Computed values

Crystal	System	Functional	Intrinsic atomic orbital partial charge on titanium [e]	IAO charge on the oxalate ligand [e]	IAO group charge averaged over the water ligands [e]	IAO charge on the most positive H [e]	Electron spin population at the titanium centre
[Ti(C2O4)(H2O)4]⁺(aq)	octahedral, doublet, ligand bound by 2 carboxyl O; ligand, in any protonation state: oxalate	ωB97M-V/SMD//B3LYP-D4 with no outer waters	1.46	-1.33	0.22	0.449	0.98